Simulation summary

We ran PBEsol on the (110) surface of RhCo4Ga5 (P4/mmm) (thickness t = 6.1 Å) (remark: doubtful) and found that its magnetic moment is 0.12 μB per atom. We ran HISS on CdHg4ZnS6 (Cm) and found that its calculated band gap is 1.43 eV. We ran r2SCAN on a (001) surface slab of Sc3Se (t ≈ 8 Å, outermost Sc atoms replaced with In) and found that its density of states within about 0.2 eV of the Fermi level is 0.687 states/eV per atom. When Fe_{Co} in CoAuSn2 (P-3m1) (1/9 substitution) is calculated with r2SCAN, the substitution energy is 0.29 eV.